Computed values

We ran r2SCAN meta-GGA on Ga4 La1 Sr1 (Immm) and found that its K0 is 60 GPa.
When C8H12N6O6 (P2_1/c) is calculated with r2SCAN+rVV10, the convex hull distance ΔE_hull is 143 meV atom⁻¹, the cohesive energy (E_coh) is 4.74 eV/atom and the mass density is 1.70 g/cm3.
We ran r2SCAN meta-GGA on Ag3 In8 Y3 (Immm) and found that its electron occupation of the 5p subshell per indium atom is 2.3 and its indium 5p band centre (filled states only, Fermi level at zero) is -3.23 eV.
When Cu1 K1 Mn1 Te3 (P2_1/m) is calculated with r2SCAN+rVV10, the computed bandgap is 0.00 eV.
We ran r2SCAN shifted to the HSE06 gap on B2 Ba1 O6 Ru1 (R-3) and found that its static refractive index n(0) is 2.13, its high-frequency dielectric constant is 4.54, its n(589 nm) is 4.24, its zero-frequency electronic birefringence Δn(0) is 0.380, its Δn at 589 nm is 3.085 and its lowest photon energy with direct absorption coefficient α_dir ≥ 1 μm⁻¹ is 2.10 eV.
We ran r2SCAN meta-GGA on Al1 O6 Ta1 Ti1 (P4_2nm) and found that its electron occupation of the 3p subshell per aluminum atom is 0.6, its aluminum 3p band centre (filled states only, valence band top at zero) is -4.52 eV, its electron occupation of the 3d subshell per titanium atom is 1.9, its titanium 3d band centre (filled states only, valence band top at zero) is -3.75 eV, its electron occupation of the 5d subshell per tantalum atom is 2.3 and its tantalum 5d band centre (filled states only, valence band top at zero) is -4.31 eV.
When Mg1 Sc6 Y1 (P-6m2) is calculated with r2SCAN meta-GGA, the hyperbolic bandwidth is 0.00 eV and the interband ε2 averaged over 800–2500 nm is 33.
We ran r2SCAN+rVV10 on In2 Se2 Te2 Zn1 (C2) and found that its convex hull distance ΔE_hull is 17 meV atom⁻¹, its cohesive energy (E_coh) is 3.07 eV/atom, its mass density is 5.56 g/cm3 and its formation enthalpy with spin-orbit coupling is -0.585 eV/atom.
When K2 Np1 O6 Pa1 (Fm-3m) is calculated with r2SCAN meta-GGA, the cell volume per atom is 16.1 Å³ per atom.
When YFeNi4 (Cmmm) is calculated with r2SCAN meta-GGA, the density of states at the Fermi level is 0.49 per eV per atom.
When Ag3 In3 Sr1 (Pmmn) is calculated with r2SCAN meta-GGA, the hyperbolic bandwidth is 0.00 eV and the interband ε2 averaged over 800–2500 nm is 52.
When Ir1 Ni2 W1 (Pmmn) is calculated with r2SCAN meta-GGA, the cell volume per atom is 12.7 Å³ per atom.
When BaCo6As4 (I4/mmm) is calculated with r2SCAN meta-GGA, the plasma frequency ωp is 3.26 eV, the square root of the mean-square Fermi velocity is 3.85 ×10⁵ m/s, the bulk resistivity × electron mean free path is 18.2 ×10⁻¹⁶ Ω m², the ωp,min is 2.19 eV, the highest plasma frequency ωp in any direction is 3.68 eV and the ρλ along the most favorable axis is 14.4 ×10⁻¹⁶ Ω m².
We ran r2SCAN+rVV10 on C32H28Cl4CuN6O2 (P-1) and found that its abs(CQ) for O is 10.7 MHz and its maximum oxygen nuclear quadrupole resonance (NQR) frequency is 2.94 MHz.
When C10H16MoN6 (P-1) is calculated with r2SCAN+rVV10, the mean Mo Bader volume is 16.2 Å^3, the mean C Bader volume is 7.3 Å^3, the mean N Bader volume is 12.7 Å^3 and the mean H Bader volume is 6.8 Å^3.
We ran r2SCAN meta-GGA on Ag4 Mg3 Zn2 (C2/m) and found that its average Bader charge of Mg is 1.54 e, its average Bader charge of Ag is -1.05 e and its average Bader charge of Zn is -0.21 e.